- D022 tantalum trialuminide(100) slab (#139), 15.3 Å thick layer: DFT (LDA) (remark: doubtful: it includes the strain energy of another functional's geometry) surface energy 2.21 J/m^2
- hexagonal gallium(III) phosphide(11$\bar{2}$0) slab, 11.5 Å thick layer: DFT-PBEsol mean nearest-neighbour distance 2.326 angstrom, slab thickness between the outermost nuclei 9.935 angstrom, min. internuclear distance 2.292 angstrom
- C1 Ge3 Sn4 (#215): PET-OMAD-S (machine-learned potential) SnC–SnGe mixing energy (F$\bar{4}$3m endmembers as reference) 114.2 meV/atom
- hcp magnesium metal(0001) slab, 12.8 Å thick layer: DFT-PBE (remark: doubtful: the k-mesh, or the interpolation on it, may be too coarse) mean density of states in a window of roughly ±0.2 eV centred on E$_F$ 0.479 states/eV per atom
- aluminum orthophosphate (AlPO$_4$) (#82), (100) face, 7.6 Å thick layer: PET-OMat-S (machine-learned potential) surface energy 1.11 J/m^2
- stannic oxide (SnO$_2$) (#154), (0001) face, 6.4 Å thick layer: DFT-PBE CBM depth below vacuum 6.58 eV; vs experiment: SnO2 (P42/mnm): electron affinity 4.8 eV
- Mo1 Ta1 Te4, sheet: DFT-r2SCAN E$_f$ -0.31 eV/atom
- AlIn3C2O2 (P3m1): DFT-PBE (remark: doubtful: it includes the strain energy of another functional's geometry) In$_2$CO–Al$_2$CO mixing energy (P3m1 endmembers as reference) 131.1 meV/atom
- M-type yttrium orthotantalate: DFT-r2SCAN (remark: doubtful) electron effective mass m* 1.37 m_0
- niobium disulphide (NbS$_2$), sheet: PW91 vacuum work function 6.13 eV
- Ga1 Pb3 (#194), Va$_{Ga}^{0}$, periodic cell with 24 atoms: DFT-PBE mean density of states in a window of roughly ±0.4 eV centred on E$_F$ 0.548 states/eV per atom
- Ge1 Mo1 Si5 W2 (#8): DFT-PBEsol E$_f$ -0.42 eV/atom
- 2H β-gallium(II) selenide, sheet, 1 monolayer: PBE+D3(BJ) cleavage energy E$_{cl}$ 0.30 J/m^2
- trigonal tellurium (#152): BLYP (remark: doubtful: so small a gap may close between the k-points) calculated electronic band gap 0.06 eV; vs experiment: band gap 0.33 eV (0 K)
- Ta2Nb3N5 (C2), (100) surface, 10.3 Å film: PET-OMat-S (machine-learned potential) surface energy 2.71 J/m^2
- Al1 As1 Ga3 P3(11$\bar{2}$0) slab (#160), 7.8 Å thick layer: SevenNet-0 (machine-learned potential) surface energy 0.68 J/m^2